CHCHC on I-precovered Rh(111) (4.0 I/nm²), slab cell with a surface area of 1.01 nm² by RPBE//rev-vdW-DF2 (remark: the same calculation in rev-vdW-DF2 missed its lab check on clean surfaces) => formation energy (against CH4(g) and H2(g)) 5.00 eV, change in adsorption energy from the clean surface (positive if weaker) 0.77 eV
an N vacancy near the interface of SiO2 on GaN(1-100), 1.8 Å into the GaN from interface 2, at a site bonded to 4 Ga, Fermi level at the VBM of GaN, against N2 molecules by HISS (remark: one site in one model; not checked against measurements) => formation energy (charge +3) -1.18 eV, formation energy (charge 0) 3.88 eV, formation energy (charge -1) 7.51 eV, formation energy (charge -3) 17.99 eV
single N-for-O substitution in amorphous-phase InGaZnO4, in place of an O atom that had three In neighbors at 2.05, 2.06 and 2.12 Å, Fermi level at the bottom of the conduction band, with 1/2 N2 and 1/2 O2 as references by r²SCAN (remark: a learned potential made the glass; not checked against measurements, and a related check on crystals missed; one site in one model) => formation energy (charge -1) 4.27 eV
SiI3_ads on molybdenum (321) by rev-vdW-DF2 (remark: this method missed its lab check; some starts fell apart, so it may be short-lived) => formation energy (against HI(g), SiH4(g) and H2(g)) -4.90 eV
CH2C(O)CHCC(C)CC_ads on ruthenium (10-11) by r2SCAN+rVV10//rev-vdW-DF2 (remark: the same calculation in rev-vdW-DF2 missed its lab check) => formation energy (against CH4(g), H2O(g) and H2(g)) 9.44 eV
OH on F-precovered Ir(111) (13.6 F/nm²), slab cell with a surface area of 1.03 nm² by r2SCAN+rVV10//rev-vdW-DF2 (remark: the same calculation in rev-vdW-DF2 missed its lab check on clean surfaces) => formation energy (against H2O(g) and H2(g)) -0.35 eV, change in adsorption energy from the clean surface (positive if weaker) -0.45 eV
interstitial H at the interfaces of SiO2 with both polar surfaces of 4H-SiC, 1.0 Å into the 4H-SiC from interface 1, the Si face, (0001), of 4H-SiC against SiO2, bonded to 1 C + 1 Si at charge +1, bonded to 3 Si at charge -1, Fermi level at the VBM of 4H-SiC, against H2 molecules by r²SCAN (remark: one site in one model; not checked against measurements) => formation energy (charge +1) 0.73 eV, formation energy (charge 0) 2.77 eV
CH3C on the Si-terminated (10-12) surface of NbSi2 by optB88-vdW//rev-vdW-DF2 (remark: the same calculation in rev-vdW-DF2 missed its lab check) => formation energy (against CH4(g) and H2(g)) 1.31 eV
interstitial F in non-crystalline In-Zn oxide of metal ratio In:Zn = 1:2, site occupied as fluoride at defect charge -1, F shared by two In cations 2.19 and 2.34 Å away, electron chemical potential at the CBM, ½F2 reference state by HISS (remark: a learned potential made the glass; not checked against measurements; one site in one model) => formation energy (charge -1) -3.92 eV
Al(EtCp)(CH3) adsorbed on Al/Co-terminated CoAl(110) by rev-vdW-DF2 (remark: this method missed its lab check) => formation energy (against Al(s), CH4(g) and H2(g)) 4.64 eV
single F-for-O substitution in amorphous-phase In2O3, EF = EC, relative to ½F2 and ½O2, O site with In neighbors at 2.12, 2.13, 2.26 and 2.36 Å in the pristine host by HISS (remark: a learned potential made the glass; not checked against measurements; one site in one model) => formation energy (charge +1) -1.00 eV, formation energy (charge -1) 2.25 eV
Cl interstitial in 1:2:1 (In:Ga:Zn) amorphous In-Ga-Zn oxide, three-coordinate chloride site when q = -1, r(Ga–Cl) = 2.32 Å, r(Zn–Cl) = 2.70 and 2.79 Å, EC − EF = 0, ½Cl2 reference state by HSE06 (remark: a learned potential made the glass; not checked against measurements; one site in one model) => formation energy (charge -1) -0.60 eV
Cl interstitial in 1:1:4 (In:Ga:Zn) amorphous In-Ga-Zn oxide, at a site where it rests at charge -1 as a chloride ion, with Cl bonded to Zn at 2.50 Å, Zn at 2.83 Å, In at 2.84 Å, Fermi level at the conduction band minimum, against ½Cl2 by HSE06 (remark: a learned potential made the glass; not checked against measurements; one site in one model) => formation energy (charge -1) -1.08 eV
N on O's site in amorphous In-Zn oxide (In:Zn = 1:3), at an O site originally bonded to Zn at 1.96 Å, Zn at 1.96 Å, Zn at 2.00 Å, Zn at 2.05 Å, Fermi level at the conduction band minimum, against ½N2 and ½O2 by DD-PBE0 (remark: a learned potential made the glass; not checked against measurements, and a related check on crystals missed; one site in one model) => formation energy (charge +1) 6.17 eV, formation energy (charge -1) 3.63 eV
interstitial H near the a-HfO2/a-In3GaZn2O8 interface, host a-In3GaZn2O8, depth from interface 2: 3.6 Å, bonded neighbors: 1 O at q = +1, 1 Ga and 1 In at q = -1, Fermi level: VBM of a-In3GaZn2O8, reservoir: H2 molecules by HSE06 (remark: one site in one model; its depth differs with its charge; not checked against measurements) => formation energy (charge -1) 3.90 eV
CHOH on the Si-terminated (111) surface of NiSi2 by rev-vdW-DF2 (remark: this method missed its lab check) => formation energy (against CH4(g), H2O(g) and H2(g)) 1.93 eV